Simulation summary

Compound & Symmetry & Case & Theory & Remark & Result \\
\hline
Hf$_2$Si$_2$O$_5$N$_2$ glass & - & reaction Si-N + H2 → Si-H + H-N of one molecule with one Si-N bond, at one 1.71 Å bond picked for a low transition state, with the attacked Si bonded to 2 O and 2 N, and the leaving N to 1 Si and 3 Hf at angles of 84°, 123° and 134° to the bond, at the transition state & r2SCAN+rVV10 & a learned potential made the glass; other bonds change too; the attacked bond doesn't fully break; a higher saddle may lie on the way & q$_{Bader}$(attacked Si) 3.15 e; q$_{Bader}$(leaving N) -1.76 e; q$_{Bader}$(attacking H of the molecule) -0.61 e; net Bader charge on the transferring H 0.38 e \\
single Na adatom on H/Ru(0001) (θ_H = 1 ML in fcc hollows) & - & - & r2SCAN+rVV10 & - & adatom–H bond length (shortest) at the lowest-barrier diffusion transition state 2.23 Å; height above the topmost atom of the clean surface at the saddle point of the lowest-barrier hop 1.74 Å; net atomic charge from Bader analysis at the saddle of the easiest hop 0.89 e; absolute value of the Hirshfeld-projected spin moment on the adatom, easiest-hop TS 0.00 Bohr magnetons \\
aqueous conversion of [Ge(C2H5NO2)(OH)(H2O)]⁺ (trigonal pyramidal, singlet, ligand bound by 1 carboxyl O, protonated at amine N) to [Ge(C2H4NO2)(H2O)]⁺ (trigonal pyramidal, singlet, ligand bound by 1 amine N and 1 carboxyl O) & - & balanced by liquid water; ligand, in any protonation state: glycinate & r2SCAN-D4/SMD//B3LYP-D4 with no outer waters & not checked against measurements & standard Gibbs energy change (ΔG°, 25 °C) 13.3 kJ mol⁻¹ \\
amorphous Ga-Zn mixed oxide with a molar Ga-to-Zn ratio of 1:2 & - & O atom (bonded to 1 Ga and 2 Zn at 1.83 to 1.99 Å), melt-quench model no. 7, without defects & DFT-r2SCAN & such values missed their lab check; a learned potential made the glass & ¹⁷O QCC (C_Q) 3.84 MHz; asymmetry η$_Q$ of the quadrupole coupling tensor 0.77 \\
initially bare β-Si3N4(10-10), then modified (added HF: 0.8 per nm²) & - & recoil ejection of NH from the surface, individual trajectory after a 9.198 eV surface-normal kick toward the vacuum on NH as a whole, linked to the slab by 2 N–Si bonds, its N located 2.06 Å below the uppermost atom, 1.32 nm² cell at 0 K & r2SCAN molecular dynamics & - & normal translational energy of NH at t = 5.15 fs 6.91 eV; normal translational energy of NH at t = 11.48 fs 3.49 eV; normal translational energy of NH at t = 21.35 fs 1.23 eV; normal translational energy of NH at t = 34.05 fs 0.88 eV; normal translational energy of NH at t = 51.27 fs 0.55 eV; normal translational energy of NH at t = 71.26 fs 0.46 eV \\
InGaZnO$_4$ & P2/m, monoclinic & aluminum-for-zinc substitution complexed with an oxygen self-interstitial ($\mathrm{Al_{Zn}}$–$\mathrm{O_{i}}$), ordered cation arrangement, net magnetization 1 μB (q = 0), 0 μB (q = -1) & HSE06 + one-dimensional multiphonon theory & one charge is never the lowest (negative U); depends on where the coupling is taken; such values missed their lab check badly, and real capture can be far faster & direct non-radiative multiphonon capture cross-section for electrons at 300 K, defect initially in charge state 0 7.9e-17 cm²; direct non-radiative multiphonon capture cross-section for electrons at 150 K, defect initially in charge state 0 5.5e-17 cm²; direct non-radiative multiphonon capture cross-section for electrons at 450 K, defect initially in charge state 0 8.7e-17 cm²; electron trapping coefficient at 300 K via direct multiphonon emission, trap charge state 0 prior to capture 1.8e-09 cm³/s; activation energy of the electron capture cross-section near 300 K, charge state 0 0.01 eV \\
α-cristobalite SiO$_2$(101) with 4.9 Q3 silanols (single Si-OH) per nm² & - & reaction O-Fe(C5H5)* + O3 → O-Fe(C5H5O3)* (oxidant's insertion; following O-H* + FeCp2 → O-Fe(C5H5)* + CpH; the grafted Fe is bonded to one O and one OH of the surface), lateral cell area of 1.63 nm² & HSE06-D3(BJ)//r2SCAN+rVV10 & not checked against measurements; a barrierless path may exist; one determinant describes ozone poorly & activation energy referenced to an intermediate 0.30 eV; relative energy of the transition state (zero = separated reactants) -0.26 eV; reverse activation energy 0.99 eV \\
aqueous conversion of [TaO(C2H3O2)2(OH)2(H2O)]⁻ (octahedral, singlet, ligand bound by 2 carboxyl O) to [Ta(C2H3O2)2(OH)4]⁻ (octahedral, singlet, ligand bound by 2 carboxyl O) & - & balanced by liquid water; ligand, in any protonation state: acetate & ωB97M-V/SMD//B3LYP-D4 with 12 explicit outer waters and a learned potential's vibrations & not checked against measurements; unsure by about 10 kJ/mol & standard Gibbs energy change (ΔG°, 25 °C) 3.0 kJ mol⁻¹ \\